Calculated properties

HSE03 predicts that the (010) surface of V-W compound V₄W₅ (C2/m, #12) (8.6 Å film) has a work function φ of 4.9 eV.
r²SCAN gives the (10-10) surface of Ta4Nb5 (P-3m1) (12.0 Å film) a work function φ of 3.8 eV.
GGA-PBEsol predicts that the (110) surface of Hf-Ta-Ni compound Hf₂TaNi (P4/mmm, #123) (6.6 Å film) has a work function φ of 4.2 eV.
SCAN+rVV10 predicts that the (100) surface of Ta-Cr compound Ta₄Cr (I4/m, #87) (7.2 Å film) has a work function φ of 4.1 eV.
GGA-PBEsol predicts that the (010) surface of Y6BSe3S2 (C2/m) (5.9 Å film) has a work function φ of 2.8 eV.
SCAN+rVV10 gives a (110)-oriented slab of Ca-Mg-Al compound Ca₃Mg₂Al (about 11 Å thick, with La for the outermost Ca) a work function φ of 3.2 eV.
r²SCAN predicts that the (112̄0) surface of Rh-Pt-Cu compound RhPtCu₂ (R3m, #160) (4.0 Å film) has a work function φ of 4.7 eV.
GGA-PBEsol gives the (11-20) surface of Ta3C2 (R-3m) (7.8 Å film) a work function φ of 3.8 eV.
r²SCAN predicts that the (110) surface of Ti-Mn-Rh-Co compound TiMnRhCo (F4̄3m, #216) (4.2 Å film) (remark: doubtful) has a work function φ of 4.3 eV.
r²SCAN gives a 2D slab of MoReS₃Se (P2/m, #10) (4 layers) a work function φ of 4.4 eV.
HSE predicts that a (010) film of VNi2Ge (about 8 Å thick (on the ordered crystal's own axes), with Pd for the outermost Ni) has a work function φ of 4.7 eV.
r²SCAN predicts that the (100) surface of Pt-Cu-Al compound PtCu₂Al (I4̄m2, #119) (7.5 Å film) has a work function φ of 4.7 eV.